Ni3Ge [P63/mmc] (on the lattice of Ni3Sn) was studied in HSE06, where its computed band gap equals 0.0 eV.